Calculated properties

HISS gives tetragonal TbRu₂P₂ [I4/mmm] a calculated band gap of 0.00 eV. DFT (r2SCAN) gives the rhombohedral SrPtO₃(112̄0) surface [R3̄] (11.1 Å film) an electron affinity of 3.80 eV. hybrid DFT (HSE06) gives the (110) surface of CoNi4 [I4/m] (3.9 Å film) a net moment of 1.14 μB/atom. HISS predicts that the (010) surface of CoCu4Al5 [C2/m] (6.0 Å film) (remark: doubtful: it includes the strain energy of another functional's geometry) has a surface energy of 1.64 J/m2. r2SCAN+rVV10 gives HfSiO4 [I41md] a hole mass (harmonic mean over directions) of 1.720 m_e. DFT (r2SCAN) predicts that cubic K₂YO₆I [Fm3̄m] has a volume of 13.9 Å³/atom. DFT (LDA) predicts that Ti2In5 [P4/mbm] has a density of states within about 0.4 eV of the Fermi level of 0.695 states/eV per atom. hybrid DFT (HSE06) gives the (110) surface of Sc4AgZn5 [P4/mmm] (4.6 Å film) a work function of 3.81 eV.